{"formula": "SiC (silicon carbide)", "sg": "P63mc", "case": "polytype 6H, tensile axis [0001], other σij = 0", "xc": "r²SCAN", "ε_trans along [2-1-10] at ε_axial = +15% [%]": -0.4, "ε_trans along [2-1-10] at ε_axial = +15.7% [%]": -0.4, "ε_trans along [2-1-10] at ε_axial = +16.2% [%]": -0.4, "ε_trans along [2-1-10] at ε_axial = +16.9% [%]": -0.4, "ε_trans along [2-1-10] at ε_axial = +17.5% [%]": -0.3}